Calculations on Au3Cu3P2S8 (P1) with HSE yield a calculated direct band gap of 2.693 eV. Calculations on Ga4InAlPd2La2 (Pmm2) with r²SCAN yield a heat of formation of -0.8 eV/atom. Calculations on VNiSi (Pnma) (-1.2% uniaxial strain along [001]) with GGA-PBEsol yield a mean atomic volume of 12 Å³ per atom. Calculations on MoMn4Ti (F-43m) with PET-OMat-S (machine-learned potential) yield a polycrystalline longitudinal sound velocity of 5.965 km s⁻¹, an isotropic aggregate V_S of 2.753 km s⁻¹ and a Debye temperature from elastic constants of 397.9 K. With RS-DDH, we obtain for bismuth oxysulfide (Pnnm) (at p = 6 GPa) a calculated band-gap energy of 1.3 eV. With WC, we obtain for BiScBa2O6 (R-3) a calculated band-gap energy of 2.0 eV. With r²SCAN, we obtain for Nb3Ta2Mo2 (R-3m) (on the lattice of Nb3Ru2Mo2) a near-Fermi-level density of states (DOS, window half-width ≈ 0.2 eV) of 0.848 states/eV per atom, a Voigt–Reuss–Hill shear modulus of 65.40 GPa, a VRH-averaged elastic modulus E of 182.0 GPa, a stiffness matrix element C11 of 350.9 GPa, a stiffness matrix element C12 of 243.9 GPa and a stiffness matrix element C13 of 239.7 GPa. Calculations on Pb5BaO6 (C2/m) with r²SCAN yield an effective mass of electrons of 0.28 mₑ.